Simulation summary

wurtzite BeO [P63mc], -2.25% uniaxial strain along [0001], other dimensions held
functional: DFT-PBEsol
energy relative to the unstrained cell: 5.564 meV/atom
uniaxial stress, positive in tension: -11.10 GPa

BeS [P-3m1], -3% biaxial strain in the (0001) plane
functional: r2SCAN+D3(BJ)
energy relative to the unstrained cell: 20.96 meV/atom
mean in-plane stress, positive in tension: -7.611 GPa

NaYIn2Br6 [R3, no. 146], under +5.4% shear between [0001] and [11-20]
functional: DFT (r2SCAN)
energy relative to the unstrained cell: 2.172 meV/atom
shear stress: 0.365 GPa

CdZnTe2 [Pmm2], -2% biaxial strain in the (001) plane
functional: DFT-PBEsol
energy relative to the unstrained cell: 4.132 meV/atom
mean in-plane stress, positive in tension: -1.092 GPa

BiCuSeO [P4/nmm, no. 129], (001)-plane biaxial strain: +0.75%
functional: PET-OMAD-S (machine-learned potential)
energy relative to the unstrained cell: 0.834 meV/atom
mean in-plane stress, positive in tension: 1.008 GPa

TlSbF4 [C2], +2% biaxial strain in the (001) plane, other dimensions held
functional: DFT-PBEsol
remark: doubtful: it relaxed to a cell whose proportions differ from the given one's by over 8%
energy relative to the unstrained cell: 1.403 meV/atom
mean in-plane stress, positive in tension: 0.531 GPa

SbS [P-3m1, no. 164], under +1.5% shear between [11-20] and [0001]
functional: PET-OMat-S+D3(BJ) (machine-learned potential)
energy relative to the unstrained cell: 0.363 meV/atom
shear stress: 0.302 GPa

delafossite copper(I) gallium oxide [R-3m, no. 166], (10-10)-plane biaxial strain: +0.5%
functional: PET-OMat-S+D3(BJ) (machine-learned potential)
energy relative to the unstrained cell: 0.640 meV/atom
mean in-plane stress, positive in tension: 1.839 GPa

Mg2ZnO3 [I4/mmm], +0.8% uniaxial strain along [001]
functional: PET-OMat-S+D3(BJ) (machine-learned potential)
energy relative to the unstrained cell: 0.416 meV/atom
uniaxial stress, positive in tension: 1.701 GPa

Mg3HgSe4 [P-43m], +1.6% biaxial strain in the (111) plane
functional: PBEsol+D3(BJ)
energy relative to the unstrained cell: 3.299 meV/atom
mean in-plane stress, positive in tension: 1.223 GPa

Sr3CuAg2As3 [R32], -2% biaxial strain in the (10-10) plane
functional: PET-OMAD-S (machine-learned potential)
energy relative to the unstrained cell: 7.096 meV/atom
mean in-plane stress, positive in tension: -2.462 GPa

CdBe7S5Se3 [P3m1, no. 156], (0001)-plane biaxial strain: +0.5%
functional: DFT (r2SCAN)
energy relative to the unstrained cell: 0.481 meV/atom
mean in-plane stress, positive in tension: 0.913 GPa

Mg4ZnO5 [Immm], -1% biaxial strain in the (010) plane
functional: DFT (r2SCAN)
energy relative to the unstrained cell: 2.185 meV/atom
mean in-plane stress, positive in tension: -3.605 GPa

Sr2MgSb2 [Cmc21, no. 36], -1.6% axial strain in the [001] direction
functional: r2SCAN+SOC
energy relative to the unstrained cell: 0.752 meV/atom
uniaxial stress, positive in tension: -0.431 GPa

tellurantimony (diantimony tritelluride), under +1.2% shear between [1-100] and [11-20]
functional: HSE06+D3(BJ)
energy relative to the unstrained cell: 0.693 meV/atom
shear stress: 0.592 GPa

Lu2BiSbO6 [R3, no. 146], (0001)-plane biaxial strain: +1%
functional: DFT (r2SCAN)
remark: doubtful
energy relative to the unstrained cell: 1.630 meV/atom
mean in-plane stress, positive in tension: 1.796 GPa

Ba2SrCaO4 [P2/m, no. 10], under +5.4% shear between [100] and [010]
functional: r2SCAN+D3(BJ)
energy relative to the unstrained cell: 7.439 meV/atom
shear stress: 2.445 GPa

Pb5Se4Te [R-3m], +2% biaxial strain in the (0001) plane
functional: DFT (r2SCAN)
energy relative to the unstrained cell: 5.276 meV/atom
mean in-plane stress, positive in tension: 1.363 GPa

TiO2-II [Pbcn], +5.4% shear strain between [001] and [100]
functional: DFT (r2SCAN)
energy relative to the unstrained cell: 12.20 meV/atom
shear stress: 7.050 GPa

BaB2PbO6 [R-3, no. 148], (10-10)-plane biaxial strain: +1%
functional: DFT (r2SCAN)
energy relative to the unstrained cell: 1.198 meV/atom
mean in-plane stress, positive in tension: 1.396 GPa

NaScAg2Cl6 [R3, no. 146], (0001)-plane biaxial strain: +0.75%
functional: PET-OMAD-S (machine-learned potential)
energy relative to the unstrained cell: 0.392 meV/atom
mean in-plane stress, positive in tension: 0.342 GPa

Sc3InN4 [Pmmm, no. 47], (010)-plane biaxial strain: -1.2%
functional: DFT-PBEsol
energy relative to the unstrained cell: 4.515 meV/atom
mean in-plane stress, positive in tension: -5.299 GPa

orthorhombic NiGe [Pnma], +3% uniaxial strain along [010]
functional: DFT-PBEsol
remark: doubtful
energy relative to the unstrained cell: 3.270 meV/atom

Rb2Ag2SeTe [P-6m2], -2% biaxial strain in the (10-10) plane
functional: DFT (r2SCAN)
energy relative to the unstrained cell: 4.112 meV/atom
mean in-plane stress, positive in tension: -1.056 GPa

Na2InGaH4 [Amm2, no. 38], +1.6% axial strain in the [001] direction
functional: PET-OMat-S (machine-learned potential)
energy relative to the unstrained cell: 0.406 meV/atom
uniaxial stress, positive in tension: 0.477 GPa

In2GaAsSb2 [P3m1, no. 156], (0001)-plane biaxial strain: +1.5%
functional: SevenNet-0+D3(BJ) (machine-learned potential)
energy relative to the unstrained cell: 2.544 meV/atom
mean in-plane stress, positive in tension: 0.878 GPa

MgAg2SiTe4 [I-42m, no. 121], (100)-plane biaxial strain: -2%
functional: DFT-PBEsol
energy relative to the unstrained cell: 3.152 meV/atom
mean in-plane stress, positive in tension: -0.828 GPa

In3Ga2P2Sb3 [R3m, no. 160], +1% strain along [0001], no Poisson relaxation
functional: DFT (r2SCAN)
energy relative to the unstrained cell: 1.008 meV/atom
uniaxial stress, positive in tension: 1.101 GPa

MgZnO2 [P3m1, no. 156], (0001)-plane biaxial strain: -2%
functional: SCAN
energy relative to the unstrained cell: 6.993 meV/atom
mean in-plane stress, positive in tension: -4.653 GPa

CdP2 [Pna21], -1.2% biaxial strain in the (001) plane
functional: PET-OMat-S (machine-learned potential)
energy relative to the unstrained cell: 2.025 meV/atom
mean in-plane stress, positive in tension: -1.139 GPa

ScAlN2 [C2/m, no. 12], -1% axial strain in the [100] direction
functional: DFT (r2SCAN)
energy relative to the unstrained cell: 1.567 meV/atom
uniaxial stress, positive in tension: -4.805 GPa

Si5C3 [R3m, no. 160], -2% axial strain in the [0001] direction
functional: MACE-MPA-0 (machine-learned potential)
energy relative to the unstrained cell: 3.550 meV/atom
uniaxial stress, positive in tension: -4.917 GPa